compound; system; theory; remark; result
CH4 adsorbed on the CH3-precovered Si-terminated NiSi2(111) surface (5.2 CH3/nm²); periodic surface cell of 1.15 square nanometres; optB88-vdW//rev-vdW-DF2; the same calculation in rev-vdW-DF2 missed its lab check on clean surfaces; "Ead (negative = bound) -0.21 eV; change in adsorbate binding energy from the clean surface (positive = weakened, negative = strengthened) -0.06 eV"
vacancy-compensated Gd-doped Pca2₁ HfO2, Gd on 12.5% of cation sites and vacancies on 3.12% of O sites; polar-phase (111) in-plane lattice, ε∥ = 0%, this phase in its lowest-energy epitaxial orientation, single quasirandom Hf28Gd4O62 supercell; DFT (PBEsol); not checked against measurements; "shortest edge length of the pseudo-cubic unit cell 5.072 Å; intermediate edge length of the pseudocubic cell 5.121 Å; max(apc, bpc, cpc) 5.244 Å"
Be-doped BAs (F-43m, 6.25% of B sites substituted, 2.3×10²¹ cm⁻³); neutral dopants in a periodic supercell, undoped r2SCAN lattice parameters, without SOC; TASK on r²SCAN geometries; not checked against measurements; "carrier group velocity at the Fermi surface divided by that of the pristine host band, corrected for the array's zone folding 0.98; Fermi-surface spectral weight of the unfolded band 85 %; Be-derived fraction of the band at the Fermi level EF 4.6 %; projected weight of the undoped band on the atom to be replaced, at the Fermi surface 2.6 %"
Mn solute at the Rh(111)∥bcc-Ta(110) CSL interface; 0.75 nm² of interface per solute atom, supercell with 6:5 surface cells, rotation angle 19.5°, in-plane strains in Ta of -0.4% and -2.4%; DFT (PBEsol); "not checked against measurements; an idealized interface, with no sites tried inside the Ta"; E_seg at the most favorable segregation site, relative to a substitutional site in bulk Rh (negative if bound) -0.02 eV